Computed values

monoclinic InGa$_{4}$As$_{2}$N$_{2}$Sb (space group Cm) by PET-OMAD-S (machine-learned potential) → bulk modulus 81 GPa